LAK run on Si-for-Zr substitution in the TiN(001)/a-ZrO2/TiN(001) stack (excess O: 5.2 nm⁻²), 2.5 Å from the electrode's outer plane at interface 1, at a site bonded to 1 N + 6 O, 8.6×10¹³ per cm² (remark: one site in one model; includes a wider rearrangement of the stack; not checked against measurements) finished: formation energy at the electrode's Fermi level (against Si and hcp Zr) = 2.98 eV
DFT-HSE06 run on Al on Hf's site in a stack of monoclinic HfO2(010) between TiN(001) electrodes with 7.5 more O per nm², 5.8 Å from the electrode's outer plane at interface 1, in the monoclinic HfO2, at a site bonded to 7 O, 9.4×10¹³ per cm² (remark: one site in one model; far spins add noise; a hybrid's energy for a metal is a doubtful reference; not checked against measurements) finished: formation energy at the electrode's Fermi level (against fcc Al and hcp Hf) = 1.97 eV
DFT-HSE06 run on Al-for-Ta substitution in the TiN(001)/a-Ta2O5/TiN(001) stack (excess O: 5.2 nm⁻²), 2.8 Å from the electrode's outer plane at interface 1, at a site bonded to 1 N + 6 O, 8.6×10¹³ per cm² (remark: one site in one model; includes a wider rearrangement of the stack; a hybrid's energy for a metal is a doubtful reference; not checked against measurements) finished: formation energy at the electrode's Fermi level (against fcc Al and bcc Ta) = 0.76 eV